DFT results

According to DFT-PBEsol, rock salt HfN (001) (thickness t = 11.2 Å) has a mean distance to the nearest neighbour of 2.207 Å, a distance between the film's outermost nuclei of 9.153 Å and a shortest distance between two atoms of 2.148 Å.

According to DFT-r2SCAN, Cd3Sc (0001) (P6_3/mmc) (thickness t = 12.0 Å) has a mean distance to the nearest neighbour of 3.025 Å, a distance between the film's outermost nuclei of 9.953 Å and a shortest distance between two atoms of 3.011 Å.

According to DFT-r2SCAN, AlScO3 (11-20) (R-3) (thickness t = 7.5 Å) has a mean distance to the nearest neighbour of 1.883 Å, a distance between the film's outermost nuclei of 6.792 Å and a shortest distance between two atoms of 1.778 Å.

At the DFT-PBEsol level, a 2D slab of SnCu3O4 shows a mean distance to the nearest neighbour of 1.971 Å, a height between the outermost atoms of 1.521 Å, a lattice constant a of 5.390 Å, a mean distance from Sn to its 4 nearest neighbours of 2.241 Å and a mean distance from Cu to its 4 nearest neighbours of 1.932 Å.

At the DFT-PBE level, Sn2Mg2As3 (11-20) (R3m) (thickness t = 8.1 Å) shows a mean distance to the nearest neighbour of 2.667 Å, a distance between the film's outermost nuclei of 7.004 Å and a shortest distance between two atoms of 2.534 Å.

At the DFT-PBEsol level, Zn2SSe (10-10) (P6_3mc) (thickness t = 6.7 Å) shows a mean distance to the nearest neighbour of 2.277 Å, a distance between the film's outermost nuclei of 6.294 Å and a shortest distance between two atoms of 2.237 Å.

At the DFT-PBEsol level, SnPb5Se6 (010) (C2/m) (thickness t = 6.4 Å) shows a mean distance to the nearest neighbour of 2.913 Å, a distance between the film's outermost nuclei of 4.083 Å and a shortest distance between two atoms of 2.835 Å.

According to DFT-PBE, a (110) film of Li (about 7 Å thick, with Ca for the outermost Li) has a mean distance to the nearest neighbour of 2.977 Å, a height between the outermost atoms of 5.825 Å and a distance from a replaced site to the nearest atom of the rest of the film of 3.382 Å.

According to DFT-PBE, the (010) surface of TaWMo (Fmm2) (6.9 Å film) has a mean distance to the nearest neighbour of 2.735 Å, a distance between the film's outermost nuclei of 4.684 Å and a shortest distance between two atoms of 2.703 Å.

At the DFT-PBEsol level, a (100) thin film of Zn2MgTe3 (t_film ≈ 11 Å, surface ∥ parent {110}_cubic, outermost Te → S) shows a mean distance to the nearest neighbour of 2.471 Å, a height between the outermost atoms of 8.265 Å and a distance from a replaced site to the nearest atom of the rest of the film of 2.296 Å.

At the DFT-PBE level, the (010) surface of GaTaO4 (Pmc21) (5.0 Å film) shows a mean distance to the nearest neighbour of 1.960 Å, a distance between the film's outermost nuclei of 5.284 Å and a shortest distance between two atoms of 1.930 Å.

At the DFT-PBE level, Ni2CoFe3 (010) (C2/m) (thickness t = 5.4 Å) shows a mean distance to the nearest neighbour of 2.411 Å, a distance between the film's outermost nuclei of 3.648 Å and a shortest distance between two atoms of 2.352 Å.

At the DFT-PBEsol level, WP (11-20) (P-6m2) (thickness t = 4.8 Å) shows a mean distance to the nearest neighbour of 2.416 Å, a distance between the film's outermost nuclei of 3.716 Å and a shortest distance between two atoms of 2.354 Å.

At the DFT-PBE level, the (010) surface of TaNbN2 (Pmc21) (17.2 Å film) shows a mean distance to the nearest neighbour of 2.029 Å, a distance between the film's outermost nuclei of 15.63 Å and a shortest distance between two atoms of 1.965 Å.

At the DFT-PBE level, the (100) surface of Co2CSe (Pmn21) (7.0 Å film) shows a mean distance to the nearest neighbour of 1.932 Å, a distance between the film's outermost nuclei of 7.000 Å and a shortest distance between two atoms of 1.776 Å.

At the DFT-r2SCAN level, the (001) surface of WMo2Si6 (C222) (13.2 Å film) shows a mean distance to the nearest neighbour of 2.506 Å, a distance between the film's outermost nuclei of 11.06 Å and a shortest distance between two atoms of 2.432 Å.